Calculated properties

At the r2SCAN+rVV10 with HSE06 band edges level, NaI(110) (Fm-3m) on top of BP(110) (F-43m), lattice match 2 shows a valence band lineup (NaI measured from BP) of -1.58 eV and a conduction band lineup (NaI measured from BP) of 0.941 eV. At the r2SCAN+rVV10 with HSE06 band edges level, CaF2(110) (Fm-3m) on top of MgSiN2(010) (Pna2_1) shows a valence band lineup (CaF2 measured from MgSiN2) of -3.45 eV and a conduction band lineup (CaF2 measured from MgSiN2) of 0.456 eV. At the r2SCAN+rVV10 with HSE06 band edges level, CdF2(111) (Fm-3m) on top of InVO4(010) (Cmcm) shows a valence band lineup (CdF2 measured from InVO4) of -1.24 eV and a conduction band lineup (CdF2 measured from InVO4) of -0.659 eV. According to r2SCAN+rVV10 with HSE06 band edges, P42/mnm ZnSb2O6(100) on P42/mnm TiO2(100) has a valence band lineup (ZnSb2O6 measured from TiO2) of -0.604 eV and a conduction band lineup (ZnSb2O6 measured from TiO2) of -1.17 eV. At the r2SCAN+rVV10 with HSE06 band edges level, SnS2(0001) (P-3m1) on top of Cu2HgSiS4(010) (Pmn2_1) shows a valence band lineup (SnS2 measured from Cu2HgSiS4) of -1.24 eV and a conduction band lineup (SnS2 measured from Cu2HgSiS4) of -0.598 eV. According to r2SCAN+rVV10 with HSE06 band edges, MgSe(100) (Fm-3m) on top of La2GeI2(0001) (R-3m), lattice match 2 has a valence band lineup (MgSe measured from La2GeI2) of -0.215 eV and a conduction band lineup (MgSe measured from La2GeI2) of 1.69 eV. According to r2SCAN+rVV10 with HSE06 band edges, HfZrO4(102) (P2_1) [ferroelectric hafnia (210)] on top of RbHoSe2(10-14) (R-3m) (remark: 4f levels left out) has a valence band lineup (HfZrO4 measured from RbHoSe2) of -2.61 eV and a conduction band lineup (HfZrO4 measured from RbHoSe2) of 0.542 eV. At the r2SCAN+rVV10 with HSE06 band edges level, HfO2(11-1) (P2_1/c) on top of BiO2(11-1) (C2/c) shows a valence band lineup (HfO2 measured from BiO2) of -0.0350 eV and a conduction band lineup (HfO2 measured from BiO2) of 3.32 eV. At the r2SCAN+rVV10 with HSE06 band edges level, GaSb(110) (F-43m) on top of SiC(110) (F-43m) shows a valence band lineup (GaSb measured from SiC) of 1.81 eV and a conduction band lineup (GaSb measured from SiC) of 0.206 eV. At the r2SCAN+rVV10 with HSE06 band edges level, ZnTe(110) (F-43m) on top of InGaAs2(100) (P-4m2) [zincblende (110)] shows a valence band lineup (ZnTe measured from InGaAs2) of -0.265 eV and a conduction band lineup (ZnTe measured from InGaAs2) of 1.21 eV. At the r2SCAN+rVV10 with HSE06 band edges level, Sr3Ti2O7(001) (I4/mmm) on top of ZnGa2O4(100) (Fd-3m) shows a valence band lineup (Sr3Ti2O7 measured from ZnGa2O4) of 1.02 eV and a conduction band lineup (Sr3Ti2O7 measured from ZnGa2O4) of 0.0516 eV. According to r2SCAN+rVV10 with HSE06 band edges, MgAl2O4(100) (Fd-3m) on top of BaTiO3(100) (P4mm), lattice match 2 has a valence band lineup (MgAl2O4 measured from BaTiO3) of -1.75 eV and a conduction band lineup (MgAl2O4 measured from BaTiO3) of 2.23 eV. According to r2SCAN+rVV10 with HSE06 band edges, K2O(111) (Fm-3m) on top of CdCl2(0001) (R-3m) has a valence band lineup (K2O measured from CdCl2) of 4.05 eV and a conduction band lineup (K2O measured from CdCl2) of 2.40 eV. At the r2SCAN+rVV10 with HSE06 band edges level, Pn-3m SiC2N4(110) on I-42d CuInS2(110) shows a valence band lineup (SiC2N4 measured from CuInS2) of -2.43 eV and a conduction band lineup (SiC2N4 measured from CuInS2) of 1.95 eV. According to r2SCAN+rVV10 with HSE06 band edges, Fm-3m LaN(100) on I-43d Bi4Ge3O12(100) has a valence band lineup (LaN measured from Bi4Ge3O12) of 3.05 eV and a conduction band lineup (LaN measured from Bi4Ge3O12) of -0.894 eV. At the r2SCAN+rVV10 with HSE06 band edges level, P4/nmm LaOCl(001) on P4/nmm CaHI(001) shows a valence band lineup (LaOCl measured from CaHI) of -1.15 eV and a conduction band lineup (LaOCl measured from CaHI) of 0.537 eV.